Simulation summary

With rev-vdW-DF2//r2SCAN+rVV10, we obtain for trisilylamine adsorbed on hydroxylated monoclinic HfO2(001), with 7.6 bridging OH per nm² (0.95 intact molecules per nm²) (remark: not checked against measurements) an E_ad (negative values indicate attraction to the surface) of -0.68 eV.
Calculations on adsorbed cyclo-C(CHCH3)CHCHCHCH on the (100) surface of rhodium with optB88-vdW//rev-vdW-DF2 (remark: the same calculation in rev-vdW-DF2 missed its lab check) yield an adsorption energy, with more negative values meaning stronger binding of -3.89 eV and an E_f (vs. CH4(g), H2(g)) of 4.32 eV.
With optB88-vdW//rev-vdW-DF2, we obtain for NH3 on Ir(211) with 1.6 preadsorbed MeCp ligands per nm² (in-plane cell area 1.82 nm²) (remark: the same calculation in rev-vdW-DF2 missed its lab check on clean surfaces) an adsorption energy, with more negative values meaning stronger binding of -1.16 eV.
Calculations on TaCl5 on the Si-terminated (10-12) surface of TaSi2 precovered with 13.8 H/nm² (in-plane cell area 1.53 nm²) with r2SCAN+rVV10//rev-vdW-DF2 (remark: the same calculation in rev-vdW-DF2 missed its lab check on clean surfaces) yield an adsorption energy, with more negative values meaning stronger binding of -1.01 eV.
Calculations on the SiH(CH3)3 adsorbate on Mo(110) precovered with acetylacetonate (acac) at an areal density of 2.3 nm⁻² (1.75 nm² cell, acac: acetylacetonate) with optB88-vdW//rev-vdW-DF2 (remark: the same calculation in rev-vdW-DF2 missed its lab check on clean surfaces; the layer has a lower arrangement that the search missed) yield an adsorption energy, with more negative values meaning stronger binding of -0.60 eV.
With HSE06-D3//r2SCAN+rVV10, we obtain for Zr(NEtMe)4 adsorbed on β-Si3N4(0001) with 6.0 OH and 6.0 NH per nm² (0.67 intact molecules per nm²) (remark: not checked against measurements; the surface is metastable, as it has a lower form; at best metastable, as a reacted form is lower in r2SCAN+rVV10) an E_ad (negative values indicate attraction to the surface) of -1.01 eV.
With r2SCAN+rVV10//rev-vdW-DF2, we obtain for HCHO adsorbed on Al/Cu-terminated η2-CuAl(001) (axes b < c < a) (remark: the same calculation in rev-vdW-DF2 missed its lab check) an adsorption energy, with more negative values meaning stronger binding of -2.23 eV and a formation energy relative to CH4(g), H2O(g) and H2(g) of 0.38 eV.
Calculations on Zr(NEtMe)4 adsorbed on bare GaAs(110) (0.55 intact molecules per nm²) with HSE06-D3//r2SCAN+rVV10 (remark: the same calculation in r2SCAN+rVV10 missed its lab check) yield an E_ad (negative values indicate attraction to the surface) of -2.39 eV.
With RPBE//rev-vdW-DF2, we obtain for SiH3N(CH3)2 adsorbed on Si-terminated NiSi2(111) precovered with 15.6 Ni per nm² (1.15 nm² cell) (remark: the same calculation in rev-vdW-DF2 missed its lab check on clean surfaces) an adsorption energy, with more negative values meaning stronger binding of -1.07 eV.
With rev-vdW-DF2, we obtain for atomic I adsorbed on Al-terminated θ-CuAl2(001) precovered with 15.7 Al per nm² (1.46 nm² cell) (remark: this method missed its lab check on clean surfaces) an adsorption energy, with more negative values meaning stronger binding of -2.80 eV and a change in adsorption energy relative to the clean surface (positive = weaker binding) of 0.05 eV.
Calculations on Ru(EtCp)(dmpd) adsorbed on Ru(10-15) precovered with 5.9 CO per nm² (1.69 nm² cell, dmpd: 2,4-dimethylpentadienyl) with optB88-vdW//rev-vdW-DF2 (remark: the same calculation in rev-vdW-DF2 missed its lab check on clean surfaces) yield an adsorption energy, with more negative values meaning stronger binding of -3.69 eV and a change in adsorption energy relative to the clean surface (positive = weaker binding) of 0.49 eV.
With r2SCAN+rVV10, we obtain for InMe3 adsorbed on hydroxylated α-Al2O3(1-102), with 4.1 terminal OH and 4.1 bridging OH per nm² (0.82 intact molecules per nm²) (remark: not checked against measurements) an E_ad (negative values indicate attraction to the surface) of -1.38 eV.
Calculations on CO adsorbate on Si(111) with a complete Si–OH termination layer (0.87 intact molecules per nm²) with ωB97M-V//r2SCAN+rVV10 (remark: not checked against measurements; an idealized termination) yield an E_ad (negative values indicate attraction to the surface) of -0.21 eV.
With vdW-DF2, we obtain for N2O adsorbed on bare Al(111) (coverage 0.91 per nm², intact) (remark: the same calculation in r2SCAN+rVV10 missed its lab check; the slab relaxes otherwise than in r2SCAN+rVV10; at best metastable, as a reacted form is lower in r2SCAN+rVV10) an E_ad (negative values indicate attraction to the surface) of -1.50 eV.
Calculations on GaMe3 adsorbed on a free monolayer of MoSe2 (0.66 intact molecules per nm²) with rev-vdW-DF2//r2SCAN+rVV10 (remark: not checked against measurements) yield an E_ad (negative values indicate attraction to the surface) of -0.45 eV.
With rev-vdW-DF2, we obtain for Al(CH3)2Cl adsorbed on the Al/Ni-terminated (110) surface of NiAl precovered with 1.2 iPr-amd per nm² (1.64 nm² cell, iPr-amd: N,N'-diisopropylacetamidinate) (remark: this method missed its lab check on clean surfaces) an adsorption energy, with more negative values meaning stronger binding of -0.91 eV.
With optB88-vdW//rev-vdW-DF2, we obtain for CoCp(CO)2 adsorbed on Si-terminated CoSi2(111) precovered with 8.1 Cl per nm² (in-plane cell area 1.49 nm²) (remark: the same calculation in rev-vdW-DF2 missed its lab check on clean surfaces; the surface itself rearranges) an adsorption energy, with more negative values meaning stronger binding of -0.64 eV.
With RPBE//rev-vdW-DF2, we obtain for CF2O adsorbed on the Pt (111) facet (remark: the same calculation in rev-vdW-DF2 missed its lab check) an adsorption energy, with more negative values meaning stronger binding of 0.12 eV and a formation energy referenced to gas-phase H2O, CH4, HF and H2 of 3.11 eV.
Calculations on CH3I(ads) on Ni2Al3(10-11) with Al termination with RPBE//rev-vdW-DF2 (remark: the same calculation in rev-vdW-DF2 missed its lab check) yield an adsorption energy, with more negative values meaning stronger binding of -0.20 eV and a formation energy relative to CH4(g), HI(g) and H2(g) of 0.53 eV.
With RPBE//rev-vdW-DF2, we obtain for RhF6 adsorbed on Si-terminated RhSi(011) (MnP type, axes b < a < c) carrying 7.6 preadsorbed I per nm² (in-plane cell area 1.58 nm²) (remark: the same calculation in rev-vdW-DF2 missed its lab check on clean surfaces; the layer rearranges into a higher form than its reference, and a lower one may exist) an adsorption energy, with more negative values meaning stronger binding of -2.50 eV.
Calculations on AsH3 adsorbed on fluorinated anatase TiO2(101), with 5.2 terminal F and 5.2 bridging F per nm² (0.86 intact molecules per nm²) with RPBE-D3//r2SCAN+rVV10 (remark: not checked against measurements) yield an E_ad (negative values indicate attraction to the surface) of -0.23 eV.
Calculations on H2O adsorbed on Si-terminated PtSi(011) (axes b < a < c) carrying 15.8 preadsorbed Si per nm² (in-plane cell area 1.58 nm²) with r2SCAN+rVV10//rev-vdW-DF2 (remark: the same calculation in rev-vdW-DF2 missed its lab check on clean surfaces; the surface itself rearranges; the search may have missed a lower arrangement of the layer) yield an adsorption energy, with more negative values meaning stronger binding of -0.30 eV and a change in adsorption energy relative to the clean surface (positive = weaker binding) of 0.41 eV.
Calculations on tetrakis(dimethylamido)hafnium(IV) on the bare (100) face of nickel (1.04 intact molecules per nm²) with r2SCAN+rVV10 (remark: this method missed its lab check) yield an E_ad (negative values indicate attraction to the surface) of -3.54 eV.
Calculations on CH3 adsorbed on Si-terminated NbSi2(10-12) with 13.7 × 10¹⁴ atoms/cm² of predeposited Si (in-plane cell area 1.53 nm²) with RPBE//rev-vdW-DF2 (remark: the same calculation in rev-vdW-DF2 missed its lab check on clean surfaces; the surface itself rearranges; the layer rearranges into a higher form than its reference, and a lower one may exist; the layer has a lower arrangement that the search missed) yield an adsorption energy, with more negative values meaning stronger binding of -2.49 eV and a change in adsorption energy relative to the clean surface (positive = weaker binding) of -0.46 eV.
Calculations on Ta(110) with adsorbed SiF4 and no other surface species or termination layer (0.81 intact molecules per nm²) with r2SCAN+rVV10 (remark: this method missed its lab check; at best metastable, as a reacted form is lower in r2SCAN+rVV10) yield an E_ad (negative values indicate attraction to the surface) of -0.98 eV.
With HSE06-D3//r2SCAN+rVV10, we obtain for WCl5 adsorbed on GaN(0001), with NH2 on three in four of the top Ga atoms and NH3 on the rest (coverage 0.95 per nm², intact) (remark: not checked against measurements; the slab has an unscreened polarization field; a bond of the surface opens) an E_ad (negative values indicate attraction to the surface) of -1.31 eV.
Calculations on Si2H6 adsorbed on Ru/Si-terminated CsCl-type RuSi(110) precovered with 2.1 tmm per nm² (0.97 nm² cell, tmm: trimethylenemethane) with optB88-vdW//rev-vdW-DF2 (remark: the same calculation in rev-vdW-DF2 missed its lab check on clean surfaces; an adsorbate has partly split; it may split as it lands) yield an adsorption energy, with more negative values meaning stronger binding of -2.45 eV and a change in adsorption energy relative to the clean surface (positive = weaker binding) of 0.10 eV.
Calculations on Mo(PF3)6 adsorbed on Si-terminated tetragonal MoSi2(112) precovered with 1.2 N(CH3)2 per nm² (1.65 nm² cell) with optB88-vdW//rev-vdW-DF2 (remark: the same calculation in rev-vdW-DF2 missed its lab check on clean surfaces) yield an adsorption energy, with more negative values meaning stronger binding of -0.89 eV and a change in adsorption energy relative to the clean surface (positive = weaker binding) of -0.15 eV.
With rev-vdW-DF2, we obtain for Si3H8 adsorbed on Co/Si-terminated CoSi(100) precovered with 4.3 PF3 per nm² (1.17 nm² cell) (remark: this method missed its lab check on clean surfaces) an adsorption energy, with more negative values meaning stronger binding of -1.18 eV.
With r2SCAN+rVV10, we obtain for HBr on Ge(100)(2×1) with a single SH and a single H on each dimer, the SH groups aligned on one side of the row (0.78 intact molecules per nm²) (remark: not checked against measurements) an E_ad (negative values indicate attraction to the surface) of -0.35 eV.
With rev-vdW-DF2, we obtain for SiH3Cl on the Ni/Si-terminated (111) surface of NiSi at an initial PF3 coverage of 2.6 nm⁻² (in-plane cell area 1.16 nm²) (remark: this method missed its lab check on clean surfaces; an adsorbed state may be short-lived) an adsorption energy, with more negative values meaning stronger binding of -0.35 eV and a change in adsorption energy relative to the clean surface (positive = weaker binding) of 0.00 eV.
Calculations on RuCp2 adsorbed on α-cristobalite SiO2(101) with 4.9 Cl per nm² (0.61 intact molecules per nm²) with RPBE-D3//r2SCAN+rVV10 (remark: not checked against measurements) yield an E_ad (negative values indicate attraction to the surface) of -0.41 eV.